DFT results

- ordered Hg$_{0.25}$Mg$_{0.625}$Cd$_{0.125}$Te (#6): HSE06 calculated energy band gap 1.44 eV